Calculated properties

TeSe [P212121], (001) surface, 11.0 Å film by GGA-PBEsol (remark: doubtful) -> DOS near E_F (about ±0.2 eV) 0.273 states/eV per atom
tetragonal UBiTe [P4/nmm, tetragonal] by PBEsol+D4 -> DOS near E_F (about ±0.2 eV) 2.542 states/eV per atom, spin polarisation near the Fermi level 89.58 %, largest single-site spin moment (m_max) 2.428 μ_B
orthorhombic CoNi₂(001) slab [Immm, orthorhombic], 14.7 Å slab by GGA-PBEsol -> DOS near E_F (about ±0.2 eV) 1.048 states/eV per atom, spin polarisation near the Fermi level -70.13 %, largest single-site spin moment (m_max) 1.772 μ_B
IrGe [Pnma] by SOGGA -> DOS near E_F (about ±0.2 eV) 0.558 states/eV per atom
orthorhombic Pd₃Ag₄(010) slab [Immm, orthorhombic], 5.9 Å slab by GGA-PBEsol -> DOS near E_F (about ±0.2 eV) 0.629 states/eV per atom
hexagonal Ni₃In₂(10-10) slab [P6₃/mmc, hexagonal], 9.0 Å slab by GGA-PBEsol -> DOS near E_F (about ±0.2 eV) 0.638 states/eV per atom
tetragonal U₂Ni₂Sn [P4/mbm, tetragonal] by BEEF-vdW -> DOS near E_F (about ±0.2 eV) 1.571 states/eV per atom, spin polarisation near the Fermi level 58.33 %, largest single-site spin moment (m_max) 0.957 μ_B
Ag, (311) film, about 10 Å thick, with Pd for the outermost Ag by HSE -> DOS near E_F (about ±0.2 eV) 0.265 states/eV per atom
orthorhombic YNiGa(010) slab [Pnma, orthorhombic], 6.4 Å slab by HSE -> DOS near E_F (about ±0.2 eV) 0.684 states/eV per atom
trigonal Cu₂AsCl [P3m1, trigonal] by BLYP -> DOS near E_F (about ±0.2 eV) 0.425 states/eV per atom, average Fermi velocity 4.384 10⁵ m/s
Y5S6 [C2/m], (010) surface, 5.8 Å film by r²SCAN+SOC (remark: doubtful: the average over energy may be far from the value at the Fermi level itself, and can even change the other way) -> DOS near E_F (about ±0.2 eV) 0.395 states/eV per atom
tetragonal YZrN₂ [P4/mmm, tetragonal] by r²SCAN -> DOS near E_F (about ±0.2 eV) 0.223 states/eV per atom, average Fermi velocity 8.957 10⁵ m/s
YIr4Ga6, (001) film, about 9 Å thick (on the ordered crystal's own axes) by r²SCAN -> DOS near E_F (about ±0.2 eV) 0.490 states/eV per atom
orthorhombic Ta₂Nb₃Ru(010) slab [Cmmm, orthorhombic], 20.4 Å slab by r²SCAN -> DOS near E_F (about ±0.2 eV) 0.766 states/eV per atom
Pd3AgCu2 [P-3m1], (10-10) surface, 4.7 Å film by HSE (remark: doubtful: the k-mesh, or the interpolation on it, may be too coarse) -> DOS near E_F (about ±0.2 eV) 0.305 states/eV per atom
La₄GeSb, (001) surface slab, slab thickness of about 9 Å, surface indexed in the ordered cell by r²SCAN -> DOS near E_F (about ±0.2 eV) 1.327 states/eV per atom